Computed values

Calculations on CsPbCl2Br (P4/mbm) with MACE-MPA-0 (machine-learned potential) (remark: without LO-TO splitting) yield a highest zone-center phonon frequency of 264 cm-1.
With HSE06, we obtain for a neutral La vacancy in LaIrRhSnP (P4/nmm) (30-atom cell) a density of states within about 0.4 eV of the Fermi level of 0.368 states/eV per atom.
Calculations on a neutral gallium antisite on the bismuth site (Ga_Bi) in BiGaO3 (#62) (40-atom supercell, referenced to the pure elements) with r2SCAN yield a formation energy of -0.69 eV.
Calculations on a (110) slab of As4W5 (#87) (13.6 Å thick) with HSE06 yield a computed band gap of 0.00 eV.
Calculations on AlGaN2Zr6 (#38) with PBEsol yield a formation energy of -1.14 eV/atom.
Calculations on a neutral Fe vacancy (site 1 of 4) in Fe15Ni (Pm-3m) (32-atom cell, Ni-rich) with r2SCAN yield a formation energy of 2.19 eV.
With r2SCAN+D3(BJ), we obtain for a 2D sheet of ClErS (#59) (2 layers thick) an ionization energy of 6.92 eV.
With r2SCAN+D3(BJ), we obtain for Au3Cu2 (#69) a volume of 14.9 Å³/atom.
With r2SCAN, we obtain for a (110) slab of AuRuTa (#107) (7.0 Å thick) a mean distance to the nearest neighbour of 2.602 Å, a distance between the film's outermost nuclei of 5.073 Å and a shortest distance between two atoms of 2.473 Å.
With LDA, we obtain for a sheet of Bi2Sb2Se3Te3 (P2/m) (1 layer) a computed smallest direct gap of 0.720 eV.
With HSE06, we obtain for YSc2AlN4 (C2/m) a computed widest gap near the Fermi level of 1.388 eV and a computed gap between filled and empty levels of 1.388 eV.
Calculations on a (110) slab of CuHfSc2 (#123) (6.7 Å thick) with PBEsol yield a computed band gap of 0.00 eV.